formula; symmetry; theory; remark; highest zone-center phonon frequency [cm⁻¹]
monoclinic AuPS₂; Pm, no. 6; rev-vdW-DF2; without LO-TO splitting; 562
rhombohedral CsIF₆ (cesium hexafluoroiodate(V)); R3̄m, no. 166; PET-MAD-S 1.6 (machine-learned potential); without LO-TO splitting; 578
rhombohedral Rb₂KCu₃P₂; R3̄m, no. 166; DFT (PBEsol); without LO-TO splitting; 369
tetragonal CsNaLiNiO₂; I4̄m2, no. 119; PET-OMat-S (machine-learned potential); without LO-TO splitting; 608